cesium mercury sulfide (Cs₂HgS₂) [P2₁/c], Ag incorporated on the Hg sublattice, 1 in 6
functional: DFT (PBEsol)
total spin magnetic moment of the cell: 1.001 μB
maximum local spin moment: 0.200 μB

SiGe [P3m1], neutral Ge monovacancy (site 1 of 3), under +1.5% of biaxial strain in the (0001) plane ({111} on the underlying cubic axes), 24-atom cell
functional: HSE06 hybrid DFT
remark: doubtful
total spin magnetic moment of the cell: 0.500 μB
maximum local spin moment: 0.088 μB

barium zirconium titanium oxide (Ba₂ZrTiO₆) [Fm3̄m], neutral Zr monovacancy, 40-atom cell
functional: DFT (PBEsol)
remark: doubtful: the moment doesn't fit the electron count, so bands are partly filled on this k-mesh
total spin magnetic moment of the cell: 3.334 μB
maximum local spin moment: 0.330 μB

Li₆GeMoO₈ [P2], neutral antisite Mo on the Li sublattice (site 5 of 6), 32-atom cell
functional: DFT-LDA
total spin magnetic moment of the cell: 0.907 μB
maximum local spin moment: 0.614 μB

In₃GaTe₂Se₂ [P3m1], Br incorporated on the Se sublattice (next to 3 Ga), 1 in 8
functional: PBE+D4
remark: doubtful
total spin magnetic moment of the cell: 0.099 μB
maximum local spin moment: 0.010 μB

RbMgBO₃ [P6₃/mmc], Ge incorporated on the B sublattice, 1 in 6
functional: r2SCAN meta-GGA
total spin magnetic moment of the cell: 1 μB
maximum local spin moment: 0.325 μB

Li₂PNO₆ [R32], Pt incorporated on the Li sublattice, 25% Pt
functional: r2SCAN meta-GGA
total spin magnetic moment of the cell: 1.08 μB
maximum local spin moment: 0.955 μB

Sn3GeO8 [Cmmm], neutral Sn vacancy (site 2 of 2), 24-atom cell
functional: rev-vdW-DF2
total spin magnetic moment of the cell: 3.987 μB
maximum local spin moment: 0.468 μB

magnesium cadmium zinc oxide (Mg₂CdZnO₄) [Cm], neutral Mg monovacancy (site 2 of 2), 32-atom cell
functional: DFT (PBE)
remark: doubtful: the moment doesn't fit the electron count, so bands are partly filled on this k-mesh
total spin magnetic moment of the cell: 1.663 μB
maximum local spin moment: 0.364 μB

MgZnGe₂O₆ [R3], Ag incorporated on the Zn sublattice, 1 in 4
functional: r2SCAN meta-GGA
total spin magnetic moment of the cell: 1 μB
maximum local spin moment: 0.433 μB

gallium aluminum nitride (GaAl₂N₃) [Cm], neutral N monovacancy (site 1 of 6), 36-atom cell
functional: DFT (PBEsol)
remark: doubtful
total spin magnetic moment of the cell: 0.483 μB
maximum local spin moment: 0.058 μB

zirconium tin sulfide (ZrSnS₄) [Imma], neutral S monovacancy (next to 1 Sn and 2 Zr), 24-atom cell
functional: DFT (PBEsol)
remark: doubtful
total spin magnetic moment of the cell: 0.333 μB
maximum local spin moment: 0.041 μB

ThO2 [Pnma], neutral Th vacancy, 24-atom cell
functional: r2SCAN meta-GGA
total spin magnetic moment of the cell: 4 μB
maximum local spin moment: 0.868 μB

chromium vanadate-III, Hf incorporated on the vanadium sublattice, 16.7% Hf
functional: DFT (PBE)
total spin magnetic moment of the cell: 17 μB
maximum local spin moment: 2.141 μB

fergusonite lanthanum niobate [C2/c], neutral Nb interstitial, 24-atom cell
functional: DFT (PBE)
total spin magnetic moment of the cell: 1 μB
maximum local spin moment: 0.346 μB

silica [C2], As incorporated on the O sublattice (site 5 of 5), 1 in 24
functional: DFT (PBEsol)
total spin magnetic moment of the cell: 1 μB
maximum local spin moment: 0.385 μB